Computed values

HSE06 predicts that Y2SrTe4 (space group #63) has a V/N of 34.4 Å3/atom. PBEsol gives Na4Li4HfSnO8 (space group P-1) (remark: doubtful: it relaxed to a cell whose proportions differ from the given one's by over 8%) a V/N of 11.9 Å3/atom. PBEsol predicts that Hg2CuNa3Ge2S8 (space group #5) has a V/N of 23.3 Å3/atom. PBEsol gives Ba4PI5 (space group #12) a V/N of 46.0 Å3/atom. HSE06 predicts that Mg4ZrTi3O12 (space group P-1) has a V/N of 10.2 Å3/atom. vdW-DF2 predicts that ScCuSeS (space group Cm) has a V/N of 21.5 Å3/atom. PBEsol gives Ir4Zr3HfSb4 (space group #111) a V/N of 21.2 Å3/atom. EAM (force field) predicts that Au2Ni (space group #12) has a V/N of 15.1 Å3/atom.